Calculated properties

crystal	system	method	remark	net Ru growth per cycle (300 °C) [atoms/nm²]	net Ru growth per cycle (400 °C) [atoms/nm²]
Ru(tmm)(CO)3/H2O thermal ALD process for Ru on Ru(10-11)	doses: 10 Pa for 2 s then 100 Pa for 10 s, with 5 s purges, tmm: trimethylenemethane	a mean-field microkinetic model on optB88-vdW//rev-vdW-DF2 (worse than guessing on published processes)	this model missed its lab check; the model has no sink for the precursor's carbon, so any that stays limits growth; self-limited growth	4.0	4.1